Crystal  Space group  Case  Method  Remark  Result
reaction SiF₄(g) + Si₂Cl₆(g) → SiCl₃SiF₃(g) + SiCl₃F(g)  -  -  r2SCAN-D4//ωB97X-D3(BJ)  not checked against measurements  reaction enthalpy ΔH_r (298 K) 22.0 kJ/mol
the aqueous cleavage of the Si-Si bond of SiF3-Si(SiH3)2GeH3 (a cluster model of SiGe) by F⁻  -  3 further explicit waters, etchant at 1 mol/L, associative path  LC-ωPBE-D3(BJ)/SMD//B3LYP-D4  this method missed its lab check; in ωB97M-V/SMD it lies below a neighboring minimum, so is no barrier from that side  ΔG_TS4 relative to the sum of the isolated reactants (transfer of 2 H, T = 25 °C) 23.9 kJ/mol
RuSi  Pm-3m  Au_Ru  PBEsol on r2SCAN geometries  not checked against measurements; may not be converged with the cell's size  dissolution energy of Au with elemental bulk Au and Ru as reference states 3.50 eV
clean β-Si₃N₄(0001) surface  -  band of the C-C stretch of CH3 bonded to C (mixed with the N-C stretch of CH2 bonded to C and N; the 3rd highest in wavenumber of 3 such; one mode per cell) at the reacting site after the step Hf(NEtMe)4 → Hf(NEtMe)3* + NEtMe*, 1.5 nm² per periodic cell  PBEsol  such values missed their lab check in r2SCAN+rVV10; the product may have lower forms  harmonic frequency ω 898 cm-1
decomposition of Hf(CH₃O)* to Hf* + CH₃O* on Si-terminated HfSi(210), axes b < c < a  -  -  RPBE//rev-vdW-DF2  this method puts whole depositions too far uphill  reaction energy for separately adsorbed reactants and products 0.83 eV
hexagonal La2O3  P-3m1  Cu on La's site, charge +2, spin 1, about C1 symmetry, nucleus: Cu with 4 O at 1.84 to 1.88 Å and 2 La at 3.21 to 3.22 Å, part of the defect, 3.66 Å from the atom with the most spin  PBEsol on HSE06 geometries  transition-metal guests' couplings missed their lab check; a lower, rearranged state exists  Fermi contact contribution to the ⁶³Cu hyperfine coupling -5.77 MHz; dipolar ⁶³Cu hyperfine coupling A_dip (A∥ = A_iso + 2A_dip) 2.31 MHz
aqueous half-reaction [Fe(C10H12N2O8)(H2O)]⁻ + e⁻ ⇌ [Fe(C10H12N2O8)]²⁻ + H2O  -  ligand, in any protonation state: ethylenediaminetetraacetate  PBE0-D3(BJ)/SMD//B3LYP-D4 with 12 explicit outer waters  the method's mean absolute error on like measurements is 0.19 V  E° vs SHE 0.19 V
a-InZnO (In:Zn = 1:1)  -  O atom (bonded to 3 In; 3.25 Å from the defect) at interstitial H (charge -1; as H on metal; nearest metals Zn at 1.6 Å, Zn at 1.6 Å, In at 2.9 Å, In at 2.9 Å and In at 3.2 Å)  HSE06 on r2SCAN geometries  such values missed their lab check; a learned potential made the glass; usually not the lowest form at this charge; includes a lasting rearrangement of the glass  ¹⁷O NMR quadrupolar coupling parameter C_Q 5.69 MHz
reaction 1/2 [ScCl3]2(g) + 5/2 SiH2I2(g) → ScSi(s) + 3/2 SiCl2(g) + 5/2 H2(g) + 5 I(g)  -  -  optB88-vdW//rev-vdW-DF2  this method missed its lab check, putting depositions too far uphill  reaction energy (electronic) 12.15 eV; Δ_rG at 200 °C, p_i = 1 bar for every gas 9.00 eV; Δ_rG at 300 °C, p_i = 1 bar for every gas 8.37 eV; Δ_rG at 400 °C, p_i = 1 bar for every gas 7.74 eV
reaction CHCHCC* → C₂H₂* + C2* on Al/Cu-terminated η2-CuAl(001) (axes b < c < a)  -  -  r2SCAN+rVV10//rev-vdW-DF2  not checked against measurements  reaction energy for separately adsorbed reactants and products 0.34 eV
am-Ga₂O₃  -  Ga atom (with a share of the trapped electrons; neighbours O at 1.87, 1.88 and 1.91 Å; nearest metal Ga at 2.50 Å; 1.5 Å from the defect) at an O vacancy (charge 0; the missing O was bonded to 3 Ga; nearest metals Ga at 1.5 Å, Ga at 1.6 Å, Ga at 2.1 Å, Ga at 3.2 Å and Ga at 3.4 Å)  LAK ΔSCF on r2SCAN geometries  not checked against measurements; a learned potential made the glass  XPS chemical shift ΔE_b of the Ga 2p level relative to its mean in the defect-free film -0.60 eV
gaseous SbH2Me  -  name: dihydrido(methyl)antimony  binary-encounter-Bethe (BEB) theory on G0W0 levels//ωB97X-D3(BJ)  not checked against measurements  electron energy at the ionization cross section maximum 58 eV
reaction [CH3][N]1[SiH2]2[N]([CH3])[C]12[CH3]* → cyclo[C(CH3)N(CH3)SiH2N(CH3)]* on Ni/Si-terminated NiSi(010) (axes b < a < c)  -  -  harmonic transition-state theory on r2SCAN+rVV10//rev-vdW-DF2  the same calculation in rev-vdW-DF2 missed its lab check on barriers; further bonds break past the saddle  log10 of the reverse rate constant in s⁻¹ at 300 °C 6.9
am-HfO₂ with a surface F concentration of 6.7 at./nm²  -  surface Hf atom (bonded to 6 O, and to F of the adsorbate; 3.8 Å below the adsorbate-free surface's top heavy atom; one of 2 alike) beside reacted NF3 (split into NO (with O from the slab, with no bond to the surface) and 3 × F (on Hf)), surface concentration Γ = 0.84 nm⁻²  r2SCAN ΔSCF on r2SCAN+rVV10 geometries  its lab check passed, but had no case like this; one small patch, and a learned potential made the glass; the surface is metastable, as it has a lower form; other products may be lower; less sure for a transition metal in a compound  Hf 4f7/2 BE shift from the substrate signal 0.59 eV; initial-state term of ΔE_B(Hf 4f7/2) relative to the substrate line 0.52 eV; final-state (screening) contribution to the Hf 4f7/2 binding energy shift from the substrate line 0.07 eV
cubic O₃Y₂  Ia-3  Ca_Y–Ca_Y, lowest-energy configuration for each charge state  HSE06  not checked against measurements  lowest eigenvalue of the elastic dipole tensor in charge state 0 (positive for lattice expansion) 1.0 eV; intermediate principal elastic dipole component, charge 0 (sign convention: positive = expansive) 9.7 eV; largest eigenvalue of the defect force-dipole tensor at charge 0 (positive when the defect expands the lattice) 11.6 eV
substitutional Sn on the Nb site in amorphous NbN  -  averaged over sites  PBEsol on r2SCAN geometries  not checked against measurements; a learned potential made the glass; some hops differ from the host atom's; sites were chosen for an easy hop of the host's atom  solute–vacancy binding energy for an adjacent Nb vacancy (positive = attraction) 0.36 eV; E_a(vacancy hop) − E_a(Nb self-hop), from barrier difference minus vacancy binding -1.50 eV
*HCOOH → *CHOH + *O on CH₂CHCHCH₂*-precovered Ru(0001), 2.0 CH₂CHCHCH₂* nm⁻²  -  slab cell with a surface area of 1.02 nm²  r2SCAN+rVV10//rev-vdW-DF2  the same calculation in rev-vdW-DF2 missed its lab check on clean surfaces' barriers  activation barrier relative to the adsorbed reactant 0.77 eV; transition-state destabilisation relative to the clean surface, both energies referenced to the gas (positive = less stable) 0.26 eV
aqueous [RuI(H₂O)₅]⁺ ion  -  octahedral, S = 0  B3LYP-D4/C-PCM with no outer waters  -  Ru–I bond distance 2.741 angstrom; shortest ruthenium–water bond length 2.141 angstrom; maximum Ru–O distance to coordinated water 2.170 angstrom
Pt on Si's site near the interface of Si4O5N2 on Si(001)  -  3.4 Å into the Si from interface 1  r²SCAN  one site in one model; one charge is only metastable  +2/+1 trap level above the silicon valence band edge -0.24 eV; +1/0 trap level above the silicon valence band edge -0.06 eV; -1/-2 trap level above the silicon valence band edge 1.04 eV
(Ba, Hf) co-substituted perovskite CaTiO₃ (4 Ba on Ca sites and 4 Hf on Ti sites per 8 formula units)  -  one special quasirandom structure, stress-free, space group P1  r2SCAN+rVV10  not checked against measurements  fraction of O character at the top of the valence band 0.97; Ti character of the CBM 0.84; Hf character of the CBM 0.07; O character of the CBM 0.07
Si2Cl6 adsorbed on Si-terminated NiSi2(111) precovered with 15.6 Ni per nm²  -  1.15 nm² cell  rev-vdW-DF2  this method missed its lab check on clean surfaces  E_ad (negative = bound) -1.02 eV
antipolar Pbca phase of HfO₂ with Al substituted on 12.5% of the cation sites and 3.12% of the O sites vacant for charge compensation  -  in-plane lattice fixed to the polar phase's (111) plane at -2% biaxial strain, most stable orientation of this phase, one Hf₂₈Al₄O₆₂ special quasirandom structure  r2SCAN+rVV10  not checked against measurements  shortest pseudocubic lattice parameter 4.937 angstrom; b_pc (a_pc ≤ b_pc ≤ c_pc) 4.984 angstrom; length of the longest pseudocubic cell edge 5.167 angstrom
NbAs  I41md  free-standing 1.13 nm thick (112) film, 10 atomic layers, unlike faces with the top one Nb-terminated, with 3.2 F atoms/nm² adsorbed in an ordered layer on the top face, 300 K, current along [1-10]  PBEsol + non-self-consistent spin-orbit coupling on rescaled r2SCAN geometries  not checked against measurements; functionals differ widely on its moments  ballistic Landauer conductance per width 3.06 G₀/nm; Sharvin conductance per unit area 0.211 ×10¹⁵ S/m²; (G_bal/A)/(G_bal/A)_bulk 4.04; (σ/τ)/(σ/τ)_bulk at equal constant τ 1.72
wurtzite BeO  P63mc  F on O's site next to Li on Be's site, charge 0, atom: F with 3 Be at 1.74 to 1.78 Å and 1 Li at 1.85 Å, part of the defect  r2SCAN ΔSCF  such values missed their lab check, which had only other elements  F 1s core-level binding energy shift relative to substitutional F on the O site in charge state +1 -0.60 eV; initial-state term of ΔE_B(F 1s) (reference: F on the O site, defect charge +1) -0.83 eV; final-state screening term in ΔE_B(F 1s) relative to F_O(q = +1) 0.23 eV